Calculated properties

crystal  space group  system  theory  remark  result
GeSSe  P2, no. 3  -  rev-vdW-DF2  doubtful: it relaxed to a cell whose proportions differ from the given one's by over 8%  near-Fermi-level density of states (DOS, window half-width ≈ 0.2 eV) 0.111 states/eV per atom; G_Hill 10.99 GPa; Hill Young's modulus E_H 29.01 GPa; polycrystalline Poisson's ratio ν (Hill average) 0.321
SSeW3  Cmcm, no. 63  -  GFN1-xTB (tight binding)  -  near-Fermi-level density of states (DOS, window half-width ≈ 0.2 eV) 0.623 states/eV per atom
Sc4ZrCd5 intermetallic  P4/mmm, no. 123  -  PBEsol+SOC  -  near-Fermi-level density of states (DOS, window half-width ≈ 0.2 eV) 1.079 states/eV per atom
sodium copper chromium telluride Na2Cu2CrTe4  C2/m, no. 12  -  HSE06 hybrid DFT  -  near-Fermi-level density of states (DOS, window half-width ≈ 0.2 eV) 0.215 states/eV per atom; spin polarization P close to the Fermi level 5.56 %; highest spin moment of any atom 3.442 Bohr magnetons
AlB2O6Sr  R-3, no. 148  -  AM05  -  near-Fermi-level density of states (DOS, window half-width ≈ 0.2 eV) 0.968 states/eV per atom
AmP  Fm-3m  -  MS-B86bl  -  near-Fermi-level density of states (DOS, window half-width ≈ 0.2 eV) 1.710 states/eV per atom; average electron speed at the Fermi level 1.482 10⁵ m/s; spin polarization P close to the Fermi level 99.97 %; highest spin moment of any atom 6.123 Bohr magnetons
NbMo4Co intermetallic  F-43m, no. 216  on the lattice of NbFe4Co  r2SCAN meta-GGA  -  near-Fermi-level density of states (DOS, window half-width ≈ 0.2 eV) 1.017 states/eV per atom; G_Hill 117.3 GPa; Hill Young's modulus E_H 327.4 GPa; elastic stiffness constant C11 622.0 GPa; elastic stiffness constant C12 476.6 GPa; elastic stiffness constant C44 161.5 GPa
Ta3Os intermetallic  Pm-3n, no. 223  -1.5% uniaxial strain along [110]  DFT-LDA  -  near-Fermi-level density of states (DOS, window half-width ≈ 0.2 eV) 0.590 states/eV per atom